DFT results

| Crystal | Symmetry | Case | Theory | Remark | Result |
|---|---|---|---|---|---|
| Mg8Ag2In | Imm2 | - | HSE12s | - | near-Fermi-level density of states (DOS, window half-width ≈ 0.4 eV) 0.285 states/eV per atom |
| ScNi4Au | F-43m | neutral vacant gold site (VAu), relative to the pure elements, supercell of 24 atoms | hybrid DFT (HSE06) | doubtful: it includes the strain energy of another functional's geometry | defect formation energy 2.38 eV |
| LiEuPSe4 | Ama2 | arsenic atom occupying a phosphorus lattice site (AsP), 16.7% As doping | DFT-PBEsol | - | near-Fermi-level density of states (DOS, window half-width ≈ 0.4 eV) 1.299 states/eV per atom; spin polarization P close to the Fermi level 94.87 %; total magnetization of the cell 41.2 Bohr magnetons; maximum atom-resolved spin moment 6.759 Bohr magnetons |
| SnSi2 | P2/m | Al substituting for Si (site 2 of 4), 1 in 16 | hybrid DFT (HSE06) | doubtful: it includes the strain energy of another functional's geometry | ΔE_sub 0.08 eV |
| ordered W1.5Mo0.5Cr | P4/mmm | - | DFT-PBEsol | - | ΔEf 0.05 eV atom⁻¹ |
| FrNa2AsS4 | I-42m | - | hybrid DFT (HSE06) | - | ΔEf -0.89 eV atom⁻¹ |
| SnPt3S4Se4 | P-3m1 | - | DD-RSH-CAM | - | calculated max. energy gap near EF 0.794 eV; calculated energy separation between the highest filled and lowest empty states 0.794 eV |
| ordered Sn0.2Si0.8C | Cm | germanium atom occupying a silicon lattice site (GeSi) (site 1 of 4), site fraction 1/12 | HSE06@PBE | - | calculated max. energy gap near EF 1.927 eV; calculated energy separation between the highest filled and lowest empty states 1.927 eV |
| FeRh2Pt | P4/mmm | neutral iron-on-platinum antisite defect (FePt), relative to the pure elements, supercell of 32 atoms | PET-OMat-S (machine-learned potential) | - | defect formation energy 0.51 eV |
| Y5Ru4Ga | P4/mmm | neutral vacant yttrium site (VY) (14-fold site), relative to the pure elements, supercell of 40 atoms | DFT-PBEsol | doubtful: a label or description may not fit the structure that was computed | defect formation energy 3.25 eV |
| CaIn6Sn | P4/mmm | Cd substituting for In (site 1 of 2), 1 in 24 | hybrid DFT (HSE06) | - | ΔE_sub 0.14 eV |
| Ba2Ag3ZnAl4 | P-4m2 | neutral vacant zinc site (VZn), periodic cell with 40 atoms | MS-PBEl | - | near-Fermi-level density of states (DOS, window half-width ≈ 0.4 eV) 0.611 states/eV per atom |
| ferroelectric lithium niobate | - | tellurium atom occupying a niobium lattice site (TeNb), 12.5% Te doping | TM | doubtful | total magnetization of the cell 0.407 Bohr magnetons; maximum atom-resolved spin moment 0.074 Bohr magnetons |
| SnPtS3Se | Cm | neutral sulfur-on-selenium antisite defect (SSe), periodic cell with 36 atoms | HSE06+D3(BJ) | - | calculated max. energy gap near EF 1.359 eV; calculated energy separation between the highest filled and lowest empty states 1.359 eV |
| Sr2PtAuN | P4/mmm | - | SCAN+rVV10 | - | near-Fermi-level density of states (DOS, window half-width ≈ 0.4 eV) 0.415 states/eV per atom |
| Co2HfCSi | Cmcm | neutral Hf-on-Co antisite, 30-atom cell, from the pure elements | DFT-PBEsol | - | defect formation energy 2.12 eV |
| In3Al5PAs7 | Pm | neutral vacant aluminum site (VAl) (site 2 of 5), relative to the pure elements, supercell of 32 atoms | hybrid DFT (HSE06) | doubtful: it includes the strain energy of another functional's geometry | defect formation energy 4.67 eV |
| MoCo3Si2Ge2 | P1 | - | DFT (r2SCAN) | - | calculated density 7.880 g/cm3; average nearest-neighbor distance ⟨dNN⟩ 2.336 angstrom; lattice parameter a 4.618 angstrom; lattice parameter b 4.641 angstrom; lattice parameter c 4.665 angstrom; mean separation ⟨d⟩ between silicon and its 13 closest neighbors 2.658 angstrom |
| L12 TaCo3 | Pm-3m | arsenic atom occupying a cobalt lattice site (AsCo), site fraction 1/24 | hybrid DFT (HSE06) | - | ΔE_sub -0.45 eV |
| (010) Sc6GeS5 surface | C2/m | 5.5 Å thick film | hybrid DFT (HSE06) | - | calculated band gap 0.00 eV |
| Sc2PbZrO6 | R3 | neutral lead self-interstitial (Pb(i)), periodic cell with 30 atoms | HSE12s | - | calculated max. energy gap near EF 1.069 eV; calculated energy separation between the highest filled and lowest empty states 0.711 eV |
| Sc5CoZn4 | P4/mmm | Hg substituting for Zn (8-fold site), 1 in 16 | DFT (r2SCAN) | - | lattice parameter a 3.290 angstrom; lattice parameter c 16.69 angstrom; average bond length at the dopant site (8 nearest neighbors) 2.942 angstrom; change in average atomic volume 0.809 % |
| iodine monochloride | Cm | neutral vacant iodine site (VI) (next to 1 Cl and 1 I), I-rich case, periodic cell with 32 atoms | r2SCAN+D3(BJ) | - | defect formation energy 1.12 eV |
| (001) Hf2Nb2C3 surface | C2/m | 10.7 Å thick film | rev-vdW-DF2 | - | near-Fermi-level density of states (DOS, window half-width ≈ 0.2 eV) 0.605 states/eV per atom |
| SrAs | P-6m2 | neutral vacant strontium site (VSr) (site 2 of 2), periodic cell with 32 atoms | DFT-PBEsol | - | near-Fermi-level density of states (DOS, window half-width ≈ 0.4 eV) 0.418 states/eV per atom |
| La2O | P4/mmm | neutral hydrogen interstitial (H(i)), La-rich case, periodic cell with 24 atoms | DFT-PBEsol | - | defect formation energy -0.77 eV |
| PtAg3Zn4 | - | (110)-cut slab, ~8 Å thick, outermost Ag replaced by Au | GAM | doubtful | near-Fermi-level density of states (DOS, window half-width ≈ 0.2 eV) 0.326 states/eV per atom |
| Ta4W5 | I4/mmm | vanadium atom occupying a tungsten lattice site (next to 8 W), site fraction 1/15 | DFT-PBEsol | - | ΔE_sub 0.25 eV |
| (110) Ti2NbRh3 surface | P4/mmm | 8.2 Å thick film | DFT (r2SCAN) | - | average nearest-neighbor distance ⟨dNN⟩ 2.572 angstrom; extent of the slab's atomic coordinates along the surface normal 6.732 angstrom; minimum interatomic distance 2.444 angstrom |
| Ru2CoAl2 | I4/mmm | - | DFT-PBEsol | - | net magnetic moment μ 0.53 Bohr magnetons per atom |
| La5Nb2O12 | C2/m | - | MACE-MPA-0 (machine-learned potential) | - | mean atomic volume 15.7 Å3/atom |
| FeCo2Pt | - | (100)-cut slab, ~7 Å thick, outermost Fe replaced by Ru | DFT-PBEsol | - | near-Fermi-level density of states (DOS, window half-width ≈ 0.2 eV) 1.236 states/eV per atom; spin polarization P close to the Fermi level -31.22 %; maximum atom-resolved spin moment 2.779 Bohr magnetons |